First-principles data

Cu3FrS2 [P-3m1] was studied in r2SCAN+rVV10, where its gap slope with pressure equals -88.5 meV/GPa, its calculated gap slope with log volume equals 1.81 eV, its calculated least direct gap slope with log volume equals 0.37 eV and its hydrostatic bulk modulus equals 20.4 GPa.